the (010) Al3InP2Sb2 surface [#8] (film thickness 4.2 Å) was studied in r2SCAN, where its electron affinity equals 3.63 eV. Ta3W5 [#47] was studied in PET-OMat-S (machine-learned potential), where its volume equals 16.8 Å³/atom. Within r2SCAN, the (100) Li2Sn5 surface [#127] (film thickness 10.2 Å) (remark: doubtful: it includes the strain energy of another functional's geometry) is found to have a surface energy of 0.49 J/m2. A Ge-on-Si substitution (Ge_Si) (10-fold site) in Ti3NiSi4 [#6] (doped with 25% germanium) was studied in PBEsol, where its lattice constant a equals 5.019 Å, its lattice constant b equals 4.030 Å, its lattice constant c equals 5.736 Å, its mean distance from the doped site to its 10 nearest neighbours equals 2.614 Å and its change in volume per atom equals 1.760 %. A Ga-on-Si substitution (Ga_Si) in SiSSe [#156] (1-in-9 replacement) was studied in PBE+D3(BJ) (remark: doubtful: the moment doesn't fit the electron count, so bands are partly filled on this k-mesh), where its net spin moment of the cell equals 0.769 μB and its largest spin moment on one atom equals 0.087 μB. The neutral Hf vacancy (V_Hf) in HfZrN2 [#187] (36-atom simulation cell, -1.2% equibiaxial strain parallel to (0001)) was studied in PBEsol, where its density of states within about 0.4 eV of the Fermi level equals 0.270 states/eV per atom. Within PBE, the (010) TaWMo surface [#42] (film thickness 6.8 Å) is found to have a work function of 4.79 eV. A neutral Si vacancy in TiSi [Cmmm] (32-atom cell) was studied in PBEsol, where its mean outward shift of the defect site's first shell of neighbours equals -0.015 Å and its largest shift of a host atom equals 0.059 Å. Within PET-OMat-S (machine-learned potential), HfTiVN3 [#156] is found to have a lowest optical phonon at the zone centre (negative if imaginary) of 121.1 cm⁻¹. Within GFN1-xTB (tight binding), AlGa2PAs2 [#1] is found to have a shear modulus (Hill average) of 24.93 GPa, a Young's modulus (Hill average) of 62.92 GPa, a highest zone-centre vibration of the computed cell of 386.9 cm⁻¹, an energy of mixing from Ga3PAs2 and Al3PAs2 in the P3m1 structure of -31.11 meV/atom, a Poisson's ratio (Hill average) of 0.262 and a Vickers hardness (empirical estimate) of 3.764 GPa. As measured, YScO3 (phase not stated) has a band gap of 5.8 eV (film, co-sputtered on Ge). the (11-20) YScO3 surface [#161] (film thickness 11.1 Å) was studied in PBEsol, where its theoretical band gap equals 3.70 eV. Within PBE+D3(BJ), an ultrathin sheet of Sn3S4Se2 [#12] (1L nanosheet) is found to have an ionization potential of 6.15 eV.